First-principles data

Ag3AuC4N4S4 (space group P1) by HSE06 (remark: doubtful: it includes the strain energy of another functional's geometry) -> formation enthalpy 0.2 eV per atom